1. TiSSe (space group P63mc), sheet, 1 layer: LDA (remark: doubtful: it includes the strain energy of another functional's geometry) heat of formation -1.1 eV/atom
2. monoclinic Na₃HF₂ (space group C2/m, No. 12): PET-MAD-S 1.6 (machine-learned potential) incompressibility 38 GPa
3. monoclinic SiGe (space group C2/m, No. 12): LDA calculated maximum gap around the Fermi energy 0.446 eV, calculated ε(lowest unoccupied) − ε(highest occupied) 0.446 eV; vs observed: Si0.5Ge0.5 (alloy, amorphous): optical gap 1.45 eV (film, hydrogenated a-Si,Ge:H, about 50 at.% Ge, glow discharge, Tauc plot)
4. trigonal CdZn₅O₆ (space group P3m1, No. 156), In_Zn (site 2 of 5), 20% In: HSEsol calculated ε(lowest unoccupied) − ε(highest occupied) 0.000 eV
5. (001) monoclinic TiSiGe surface (space group P2/c, No. 13), 8.4 Å film: PBEsol avg. NN distance rNN 2.518 Å, vertical distance between the film's topmost and bottommost nuclei 7.484 Å, closest atom–atom distance 2.467 Å
6. (11-20) rhombohedral CdInAlO₄ surface (space group R3m, No. 160), 6.7 Å film: WC E_vac − E_CBM 4.9 eV
7. hexagonal WAsBr (space group P6₃mc, No. 186): r2SCAN+D3(BJ) hole effective mass mh* harmonically averaged over directions 2.071 m_0
8. tetragonal Ba₄TiNbSn₂O₁₂ (space group I4/mmm, No. 139): MACE-MPA-0 (machine-learned potential) heat of formation -2.7 eV/atom
9. PtSi2C2Sn (space group Imm2), (010) surface, 9.7 Å film: PBE E_vac − E_CBM 4.8 eV
10. monoclinic HfZrS₄ (space group C2/m, No. 12), 2D sheet, 1 layer: HSE06@PBE VBM depth below vacuum 6.9 eV
11. LaAg2Mg (space group Fm-3m): r2SCAN cell volume per atom 24 A^3/atom
12. (100) B27 titanium monosilicide surface, 9.8 Å film: PET-MAD-S 1.6 (machine-learned potential) specific surface energy 2.7 J m⁻²
13. cubic Zn₄Te₃S (space group P-43m, No. 215): PBEsol cell volume per atom 26 A^3/atom
14. (110) tetragonal CoNiAl₂ surface (space group P4/mmm, No. 123), 6.1 Å film: PBE WF 4.8 eV
15. (100) tetragonal CdHg₄Te₅ surface (space group I-4m2, No. 119), 4.7 Å film: PBE E_vac − E_CBM 3.8 eV
16. GeSi3O8 (space group Cmmm): PBE calculated maximum gap around the Fermi energy 3.733 eV, calculated ε(lowest unoccupied) − ε(highest occupied) 3.733 eV
17. monoclinic Sn₃Si₃N₈ (space group Pm, No. 6), Bi_Si (site 2 of 3), 1 in 6: r2SCAN lattice constant a 8.247 Å, unit-cell parameter b 3.226 Å, cell parameter along the c axis 8.516 Å, average bond length at the dopant site (4 nearest neighbors) 2.194 Å, relative change in volume per atom 5.447 %
18. Heusler LiAg₂Sn (space group Fm-3m, No. 225), Rh_Ag, 1 in 16: PBE average DOS within approximately ±0.4 eV of the Fermi level 0.277 states/eV per atom
19. Al3InN4 (space group P-43m): PBEsol incompressibility 182 GPa
20. (10-10) hexagonal MgYAg surface (space group P-62m, No. 189), 19.6 Å film: r2SCAN+SOC average DOS within approximately ±0.2 eV of the Fermi level 0.878 states/eV per atom
21. hexagonal SnSiC₂ (space group P6₃mc, No. 186): r2SCAN calculated Eg^dir 2.395 eV
22. YB2C2 (space group C2/m): r2SCAN lattice constant a 7.546 Å, unit-cell parameter b 7.546 Å, cell parameter along the c axis 3.588 Å
23. monoclinic Ta₅NbN₆ (space group Cm, No. 8), neutral Vac_Ta (site 2 of 4), 24-atom cell: PBE avg. 1NN radial relaxation around the defect (+ outward, − inward) 0.111 Å, largest displacement of a host atom 0.166 Å
24. W₂MoTe₄Se₂, 2D sheet: revTPSS (remark: doubtful) conduction-band effective mass 0.53 m_0